Calculated properties

r²SCAN predicts that an O atom (bonded to 2 Ga and 1 Zn; 3.88 Å from the defect) at an O vacancy holding one H (charge -1; as H on metal; the missing O was bonded to 2 In and 1 Zn; nearest metals In at 2.0 Å, In at 2.1 Å, Zn at 2.4 Å, Ga at 2.8 Å and Ga at 2.9 Å) in amorphous InGaZnO₄ (a-InGaZnO₄) (remark: such values missed their lab check; a learned potential made the glass; metals trap two of the electrons, and in HSE06 such forms are almost never as stable as charge +1) has a ¹⁷O C_Q of 4.14 MHz and an electric field gradient asymmetry parameter of 0.26.